Calculated properties

crystal; space group; case; theory; result; observed
Hf2Ti3Rh; No. 166; neutral hafnium-on-titanium antisite (Hf_Ti), 24-atom supercell; GAM; near-Fermi-level density of states (DOS, window half-width ≈ 0.4 eV) 1.285 states/eV per atom; -
BaAgAlH6; F-43m; neutral Al vacancy, 36-atom cell; vdW-DF; near-Fermi-level density of states (DOS, window half-width ≈ 0.4 eV) 0.145 states/eV per atom; -
beta-TaNO; No. 14; -; LDA; computed energy band gap 1.8 eV; band gap = 2.4 eV (powder, metal-loaded photocatalyst)
Co2PtNi2Al3; Cmmm; neutral Co vacancy, 32-atom cell, from the pure elements; PBEsol; energy of formation 0.6 eV; -